Calculated properties

crystal, system, functional, remark, thermodynamic threshold energy at 0 K [eV]
the gas-phase dissociative electron attachment e⁻ + Si(NEt2)2 → Si(NEt2)⁻ + NEt2, -, ωB97M-V//ωB97X-D3(BJ), not checked against measurements; a ground state's spin is unsure, 3.47
gas-phase dissociative ionization e⁻ + AlH(SiMe3) → AlH + SiMe3⁺ + 2 e⁻, -, PBE0-D3(BJ)//ωB97X-D3(BJ), not checked against measurements, 7.88
gas-phase dissociative ionization e⁻ + Si(nPr)(OMe) → Si(OMe) + nPr⁺ (rearranged) + 2 e⁻, -, B2GP-PLYP-D3(BJ)//ωB97X-D3(BJ), not checked against measurements, 10.08
gas-phase ion-pair formation e⁻ + RuCpCl(CO) → RuCl(CO)⁻ + Cp⁺ + e⁻, -, PBE0-D3(BJ)//ωB97X-D3(BJ), not checked against measurements, 9.71
gas-phase ion-pair formation e⁻ + Mg(OH)(OMe) → Mg(OH)⁺ + OCH3⁻ + e⁻, -, PBE0-D3(BJ)//ωB97X-D3(BJ), not checked against measurements, 9.93
gas-phase ion-pair formation e⁻ + HfCl(OEt) → HfCl⁺ + OEt⁻ + e⁻, -, ωB97M-V//ωB97X-D3(BJ), not checked against measurements; the spin-orbit correction may lower a closed shell slightly too much; spin-contaminated, 10.75
gas-phase dissociative electron attachment e⁻ + SH(OiPr) → S(OiPr) + H⁻, -, ωB97M-V//ωB97X-D3(BJ), not checked against measurements, 2.45
the gas-phase dissociative ionization e⁻ + SiH3(dmae) → SiH2(dmae) + H⁺ + 2 e⁻, dmae: 2-dimethylaminoethoxo, ωB97M-V//ωB97X-D3(BJ), not checked against measurements, 17.32
gas-phase electron-impact dissociative ionization e + SO2 → SO⁺ + O + 2e, -, ωB97M-V//ωB97X-D3(BJ), not checked against measurements, 15.82
the gas-phase dissociative electron attachment e⁻ + YCl3(PH3) → YCl2(PH3)⁻ (as loosely held pieces) + Cl, -, B2GP-PLYP-D3(BJ)//ωB97X-D3(BJ), not checked against measurements; a ground state's spin is unsure, 4.59
dissociative attachment process e + CoCl3 → Cl⁻ + CoCl2 in the gas phase, -, ωB97M-V//ωB97X-D3(BJ), not checked against measurements, -1.98
dissociative attachment process e + BH2Br → H⁻ + BHBr in the gas phase, -, PBE0-D3(BJ)//ωB97X-D3(BJ), not checked against measurements, 3.67
gas-phase dissociative electron attachment e⁻ + tBuF → CH3CF(CH2)CH3⁻ (as loosely held pieces) + H, parent molecule: tert-butyl fluoride, B2GP-PLYP-D3(BJ)//ωB97X-D3(BJ), not checked against measurements, 2.40
the gas-phase dissociative electron attachment e⁻ + LaCp → La⁻ + Cp, -, CCSD(T)//ωB97X-D3(BJ), not checked against measurements; a ground state's spin is unsure; an atom's spin-orbit lowering may be too small, 3.70
the gas-phase dissociative electron attachment e⁻ + La(iPrCp)3 → La(iPrCp)2 + iPrCp⁻, -, B2GP-PLYP-D3(BJ)//ωB97X-D3(BJ), not checked against measurements, 2.80
dissociative attachment process e + GeHI3 → H⁻ + GeI3 in the gas phase, -, r²SCAN-D4//ωB97X-D3(BJ), not checked against measurements, 2.10
gas-phase dissociative electron attachment e⁻ + SnH2(PMe3) → SnH2⁻ + PMe3, -, ωB97M-V//ωB97X-D3(BJ), not checked against measurements, -0.02
gas-phase ion-pair dissociation e⁻ + IrBr(CO)2 → Ir(CO)2⁺ + Br⁻ + e⁻, -, B2GP-PLYP-D3(BJ)//ωB97X-D3(BJ), not checked against measurements; a ground state's spin is unsure, 8.78
dissociative electron attachment to gas-phase HfCl3 yielding HfCl2⁻ + Cl, -, B2GP-PLYP-D3(BJ)//ωB97X-D3(BJ), not checked against measurements, 3.86
gas-phase reaction e + RuHCl2 → RuCl2 + H⁺ + 2e, -, B2GP-PLYP-D3(BJ)//ωB97X-D3(BJ), not checked against measurements, 15.80
dissociative ionization of gaseous GaH3(PH3) by electron impact to give GaH3 + PH3⁺ + 2 e⁻, -, CCSD(T)//ωB97X-D3(BJ), not checked against measurements, 10.27
the gas-phase dissociative electron attachment e⁻ + GeH3(SiH3) → GeH3⁻ + SiH3, -, ωB97M-V//ωB97X-D3(BJ), not checked against measurements, 1.47
gas-phase ion-pair formation e⁻ + PhCOOH → C7H5O2⁺ (SMILES [O]C(=O)c1ccccc1) (rearranged) + H⁻ + e⁻, parent molecule: benzoic acid, ωB97M-V//ωB97X-D3(BJ), not checked against measurements, 11.23
the gas-phase dissociative electron attachment e⁻ + Rh(acac)(CO) → Rh(acac)⁻ + CO, acac: acetylacetonato, ωB97M-V//ωB97X-D3(BJ), not checked against measurements; a ground state's spin is unsure; spin-contaminated, 1.47